When wurtzite Al0.75Sc0.25N with Mg on 2.08% of the cation sites and Si on 2.08% of the cation sites (stress-free, one quasi-random Al34Sc12SiMgN48 cell) is calculated with LDA, the low-frequency dielectric constant for E ⊥ c, clamped cell is 9.43 and the ε_zz (static, z ∥ c) at constant strain is 12.52.
When dissociative splitting of B2(ads) to 2 B(ads) over Al-terminated RuAl (100) is calculated with harmonic transition-state theory on RPBE//rev-vdW-DF2 (remark: the saddle has no imaginary mode on a rigid slab), the log10 k_fwd (s⁻¹) at 200 °C is 1.5, the log10 k_fwd (s⁻¹) at 300 °C is 3.6 and the log10 k_fwd (s⁻¹) at 400 °C is 5.1.
When an O atom (bonded to 2 In and 1 Ga; 3.86 Å from the defect) at interstitial H (charge +1; as a hydroxyl; nearest metals Zn at 2.5 Å, In at 2.5 Å, Zn at 2.7 Å, In at 2.8 Å and Ga at 3.5 Å) in amorphous phase of In-Ga-Zn-O with 3:1:2 cation stoichiometry is calculated with HSE06 on r2SCAN geometries (remark: such values missed their lab check; a learned potential made the glass; includes a lasting rearrangement of the glass), the NQCC C_Q for ¹⁷O is 4.87 MHz.
When the reaction OH(surface) + HCl(g) → Cl(surface) + H2O(g) on hydroxylated bixbyite In2O3 (111) slab, 3.4 bridging OH per nm², 1.1 OH per nm² replaced by Cl (1.78 nm² cell) is calculated with r2SCAN+rVV10 (remark: not checked against measurements), the average ΔE of reaction over the coverage range from zero to the present coverage is -1.03 eV and the mean ΔE_rxn from 0.6 nm⁻² up to this coverage is -1.02 eV.
When interstitial F in a stack of amorphous SiO2 between Mo(110) electrodes with 1.8 more O per nm² (2.8 Å inside the electrode from interface 1, 8.9×10¹³ per cm²) is calculated with r²SCAN (remark: one site in one model; includes a wider rearrangement of the stack; not checked against measurements), the E^f at E_F of the metal electrode, vs. F2 molecules is 0.91 eV.
When a surface Ru atom (bonded to H and 9 Ru, and to C of the adsorbate; level with the adsorbate-free surface's top heavy atom; one of 4 alike) beside intact adsorbed Mo(C6H6)2 on Ru(0001) (clean surface) (coverage 0.99 per nm²) is calculated with r2SCAN ΔSCF on r2SCAN+rVV10 geometries (remark: its lab check passed, but had no case like this; partly dissociated, with a bond stretched by over 18%; at best metastable, as a reacted form is lower), the Ru 3d5/2 core-electron binding energy (CEBE) from E_F on a scale anchored to one measured line is 279.65 eV, the XPS chemical shift of Ru 3d5/2 from the substrate component is -0.34 eV, the Ru 3d5/2 core-level shift excluding final-state screening, relative to the same line of the substrate is -0.29 eV and the relaxation contribution to the Ru 3d5/2 chemical shift with respect to the substrate peak is -0.05 eV.
When atomic H adsorbed on AlN(0001), with three F for every four top Al atoms (coverage 1.00 per nm²) is calculated with ωB97M-V//r2SCAN+rVV10 (remark: not checked against measurements; the slab has an unscreened polarization field; a bond of the surface opens), the adsorption energy E_ads (negative = exothermic) is -0.53 eV and the adsorption energy relative to ½ H2 is 1.82 eV.
We ran GGA-PBEsol on B migration by the interstitial mechanism in beta-Ga2O3 (space group C2/m) (path: the lowest for long-range travel along one line, charge +3) (remark: a rival form or path lies close; not checked against measurements) and found that its lowest principal value of the migration dipole tensor, P_saddle − ⟨P_ground⟩ with the ground state averaged over its orientations (positive when it dilates the lattice) is -5.9 eV, its second-largest eigenvalue of the migration dipole tensor P_sad − ⟨P_gs⟩, ground state averaged over its orientations, positive sign for dilation is 1.7 eV and its max. principal value of the migration dipole tensor, transition state minus orientational average of the ground state (> 0 for expansion) is 4.1 eV.
We ran optB88-vdW//rev-vdW-DF2 on WF6_ads on tungsten (110) (remark: the same calculation in rev-vdW-DF2 missed its lab check on binding energies; an adsorbed state has a lower form, perhaps behind a barrier; some starts fell apart, so it may be short-lived) and found that its ΔG of adsorption at 200 °C and a pressure of 10 Pa, harmonic adsorbate model is -0.18 eV, its ΔG of adsorption at 300 °C and a pressure of 10 Pa, harmonic adsorbate model is 0.05 eV and its ΔG of adsorption at 400 °C and a pressure of 10 Pa, harmonic adsorbate model is 0.28 eV.
When F on O's site in wurtzite BeO (space group P63mc) (charge +1, no free-carrier scattering, 1e20 defects/cm³, 300 K, relaxation-time approximation) is calculated with PBEsol (partly with r2SCAN force constants) + T-matrix and Boltzmann transport (remark: the same calculation in r2SCAN missed its lab check on dopants that give free carriers; the defect's scattering is probably a little low), the frequency at which the cumulative κ_L reaches 50% of its total is 8.4 THz and the MFP below which phonons contribute 50% of the lattice thermal conductivity is 65 nm.
We ran RPBE//r2SCAN+rVV10 on the etch step (*Si)(*SiH)2SiH + HF(g) + HF(g) → (*Si)(*SiH)2SiF + HF(g) + H2(g) (HF replacing H, with a second HF as the proton's relay) on Si(110), with one H on each top Si atom (1.25 nm² cell) (remark: not checked against measurements) and found that its energy of co-adsorption of both molecules prior to reaction (exothermic negative) is -0.15 eV, its reaction energy ΔE_r (free reactants → free products) is -0.85 eV, its energy of the adsorbed products relative to the separated reactants is -0.93 eV and its E(both gaseous products desorbed) − E(both adsorbed) is 0.08 eV.
When an In atom (neighbours O at 2.03, 2.12, 2.17 and 2.32 Å; nearest metal Zn at 2.96 Å; 1.89 Å from the defect) with the most spin in its sphere at an O vacancy (charge +1; the missing O was bonded to 1 In and 3 Zn; nearest metals In at 1.9 Å, Zn at 2.3 Å, Zn at 2.3 Å, Zn at 2.5 Å and Ga at 3.8 Å) in reduced-density amorphous InGaZnO4 (ρ = 5.24 g cm⁻³) is calculated with r²SCAN (remark: not checked against measurements; a learned potential made the glass; this method's Ga and In couplings were 30 to 70% too small in two measured radicals; the isotropic part lacks core polarization; this form is never the stable one in HSE06), the Fermi contact term for ¹¹⁵In is 3125 MHz, the principal hyperfine parameter A_ii of ¹¹⁵In (smallest in magnitude) is 3052 MHz, the ¹¹⁵In HFCC (intermediate-magnitude principal component) is 3056 MHz and the A_max(¹¹⁵In) (hyperfine principal value of largest magnitude) is 3266 MHz.
We ran rev-vdW-DF2 on SiH4 adsorbed on Co(0001), with a full layer of H in fcc hollows (coverage 1.19 per nm², intact) (remark: not checked against measurements) and found that its adsorption energy E_ads (negative = exothermic) is -0.19 eV.
When the reaction 1/2 O2(g) → O(surface) on O-decorated MoS2 single layer, 8.6 O adatoms per nm² (1.40 nm² cell) is calculated with HSE06//r2SCAN+rVV10 (remark: not checked against measurements; a rebuilt layer, which a real surface needn't reach), the average ΔE of reaction over the coverage range from zero to the present coverage is -0.97 eV and the mean ΔE_rxn from 5.7 nm⁻² up to this coverage is -1.38 eV.
We ran rev-vdW-DF2//PBE0-D3(BJ) on the gas-phase reaction Si(CH3)3(N(CH3)2) → Si(CH3)3(NCH3) + CH3 and found that its ΔH_298K of reaction is 343.5 kJ/mol.
When a substitutional gold dopant in C (space group Fd-3m) (charge -1, 2 unpaired electrons, no free-carrier scattering, 1e20 defects/cm³) is calculated with PBEsol (partly with r2SCAN force constants) + T-matrix and Boltzmann transport (remark: the same calculation in r2SCAN missed its lab check on dopants that give free carriers; leaves out scattering by the defect's spin or reorientation; rough, as its spin state depends on the k-points), the phonon thermal conductivity at 300 K with the defect's mass mismatch but unchanged force constants is 491 W m-1 K-1 and the lattice thermal conductivity κ_L at 300 K including only the force-constant perturbation of the defect is 370 W m-1 K-1.
We ran r²SCAN on an O atom (neighbours Ga at 1.96 Å (which has 4 O), Ga at 1.97 Å (5 O), In at 2.43 Å (6 O), In at 2.44 Å (7 O); 2.55 Å from the defect) at interstitial H (charge -1; as H on metal; nearest metals Ga at 1.7 Å, In at 1.9 Å, In at 3.0 Å, Ga at 3.0 Å and In at 3.2 Å) in amorphous phase of In-Ga-Zn-O with 2:1:2 cation stoichiometry (remark: such values missed their lab check; a learned potential made the glass; usually not the lowest form at this charge) and found that its NQCC C_Q for ¹⁷O is -2.93 MHz and its asymmetry parameter of the nuclear quadrupole interaction is 0.64.
When the gas-phase dissociative ionization e⁻ + Ru(acac)(CO) → Ru(CO) + acac⁺ (rearranged) + 2 e⁻ (acac: acetylacetonato) is calculated with ωB97M-V//ωB97X-D3(BJ) (remark: not checked against measurements), the E_th (thermochemical, 0 K) is 12.09 eV.
When an isolated pair of neutral Co and Zn atoms (lowest electronic state found, head-on collision, by centre-of-mass energy) is calculated with scalar-relativistic CCSD(T) (remark: not checked against measurements; less sure, as one determinant describes the pair poorly), the r_min at 30 eV is 1.242 Å.
We ran ωB97M-V/C-PCM//B3LYP-D4 on the aqueous cleavage of the Si-N bond of Si(SiH3)(NH2)2-NHSiH3 (a cluster model of silicon-rich nitride) by acid hydrolysis with H3O⁺ (3 further explicit waters, etchant at 1 mol/L, associative path) (remark: this method missed its lab check; in ωB97M-V/SMD it lies below a neighboring minimum, so is no barrier from that side) and found that its G(TS2) − G(separated reactants) for H transfer at 25 °C is -5.5 kJ/mol and its free energy of the H-transfer transition state TS3 relative to the isolated reactants at 25 °C is 4.1 kJ/mol.
When the reaction Ru(acac)2(CO)2* → Ru(acac)(CO)2* + acac* on Ru/Si-terminated CsCl-type RuSi(110) (acac: acetylacetonate) is calculated with harmonic transition-state theory on RPBE//rev-vdW-DF2 (remark: DFT didn't follow the whole path; the reactant is unbound in this method, so this means little), the log10 k_fwd (s⁻¹) at 200 °C is -0.3, the log10 k_fwd (s⁻¹) at 300 °C is 2.0 and the log10 k_fwd (s⁻¹) at 400 °C is 3.6.
When the fourth intermediate in the aqueous cleavage of the Si-N bond of Si(NHSiH3)F2-NHSiH3 (a cluster model of silicon nitride) by HF2⁻ (3 further explicit waters, etchant at 1 mol/L, associative path; at this point: adduct) is calculated with ωB97M-V/SMD//B3LYP-D4, the Si(central)–N(leaving) Wiberg index is 0.41, the partial charge on the central Si from IAO population analysis is 1.92 e and the IAO atomic charge on the departing N atom is -0.94 e.
We ran r2SCAN+rVV10 on a perovskite (CaTiO3)_8 cell with Y occupying 2 of the Ca positions and 1 more left vacant (lowest arrangement found, stress-free, space group Pm) (remark: not checked against measurements) and found that its average length of the bonds to yttrium is 2.380 Å, its shortest Y–X bond (X = any bonded atom) is 2.280 Å, its Y effective coordination number is 7.8, its largest deviation of Y from its ideal lattice site is 0.36 Å, its average length of the bonds to calcium is 2.448 Å and its shortest Ca–X bond (X = any bonded atom) is 2.297 Å.
We ran GGA-PBEsol on the [11-2]-oriented open step edge on the (111) face of Cu (space group Fm-3m) (unreconstructed, one layer high, from the vicinal (243) surface with terraces 7.6 Å wide, mean over the Cu atoms with 9 neighbours within 3.03 Å) and found that its outward displacement from the bulk position normal to the vicinal surface is -0.03 Å, its average relative bond-length change Δd/d_bulk is -0.7 % and its occupied d-band center relative to the Fermi level is -2.60 eV.
When the reaction Ta(CH3O)5(g) + 2 SiH2I2(g) → TaSi2(s) + 5 CO(g) + 15/2 H2(g) + 4 HI(g) is calculated with r2SCAN+rVV10//rev-vdW-DF2 (remark: this method missed its lab check, putting depositions too far uphill), the reaction energy from total electronic energies is 13.94 eV, the thermodynamic driving force as ΔG of reaction at 200 °C, each gas at 1 bar is 3.71 eV, the thermodynamic driving force as ΔG of reaction at 300 °C, each gas at 1 bar is 2.00 eV and the thermodynamic driving force as ΔG of reaction at 400 °C, each gas at 1 bar is 0.28 eV.
When the dissociative attachment process e + WCl5(AsH3) → Cl + WCl4(AsH3)⁻ in the gas phase is calculated with PBE0-D3(BJ)//ωB97X-D3(BJ) (remark: not checked against measurements), the E_th (thermochemical, 0 K) is 0.58 eV.
When the ligand transfer F* + Si(CH3)4 → CH3* + SiF(CH3)3, which hands CH3 to a top Al atom (originally bonded to 5 F) on amorphous AlF3 model (1.39 nm² cell) is calculated with ωB97M-V//r2SCAN+rVV10 (remark: not checked against measurements; one site of one small amorphous model), the adsorption energy of the unreacted molecule (negative = exothermic) is -0.68 eV, the reaction energy ΔE = E(separated products) − E(separated reactants) is 0.21 eV, the reaction energy before product desorption, relative to the separated reactants is -0.15 eV and the desorption energy of the volatile product is 0.37 eV.
When P on Te's site in trigonal Te (space group P3121) (in the growth that favours it most, with chemical potentials relative to the elements of 0 eV for P and 0 eV for Te) is calculated with r2SCAN+rVV10 with HSE06 band edges + a hydrogenic model with r2SCAN's band mass (remark: an unsure finite-size correction; not checked against measurements), the E_f(q = 0, E_F = E_VBM) is 1.09 eV.
When the gas-phase dissociative electron attachment e⁻ + InMeBr → InBr + CH3⁻ is calculated with PBE0-D3(BJ)//ωB97X-D3(BJ) (remark: not checked against measurements), the E_th (thermochemical, 0 K) is 0.72 eV.
We ran DD-PBE0 on H interstitial in 1:3:2 (In:Ga:Zn) amorphous In-Ga-Zn oxide (168-atom sample no. 4, Fermi level at the conduction band minimum, against ½H2) (remark: a learned potential made the glass; not checked against measurements) and found that its formation energy of the most favorable site in the +1 charge state is -0.28 eV, its formation energy E_f at the most favorable site for charge -1, with the -1 state restricted to the hydride is -0.02 eV and its defect formation energy at the lowest-energy site (q = -1, OH beside two trapped electrons) is -0.73 eV.
We ran LDA on tetragonal HfO2 (P42/nmc) whose O sites are 3.12% vacant, uncompensated (clamped to the polar phase's (001) plane at 0% biaxial strain, in its own lowest orientation, Hf32O62 cell) (remark: the same calculation in r2SCAN+rVV10 missed its lab check) and found that its ΔE relative to the polar Pca2_1 film is 71.1 meV per formula unit.
We ran harmonic transition-state theory on RPBE//rev-vdW-DF2 on the reaction TiF3* → TiF2* + F* on Si-terminated C54-TiSi2(111) precovered with 8.8 Si per nm² (1.36 nm² cell) and found that its log10 k_fwd (s⁻¹) at 200 °C is 5.8, its log10 k_fwd (s⁻¹) at 300 °C is 6.9, its log10 k_fwd (s⁻¹) at 400 °C is 7.6 and its log10(k_rev/s⁻¹) at 300 °C, per site at unit coverages is 7.4.